Formula; Symmetry; System; Theory; Result
ordered Cd₀.₂₅Mg₀.₅Zn₀.₂₅S; No. 156; P3m1 configuration, 40% heteroatomic pairs; DFT (PBEsol); total energy with respect to the P3m1 configuration with 20% unlike-atom pairs 0.249 meV/atom
AgZnAsO₄; No. 82; -; DFT (PBEsol); ΔEf -1.03 eV atom⁻¹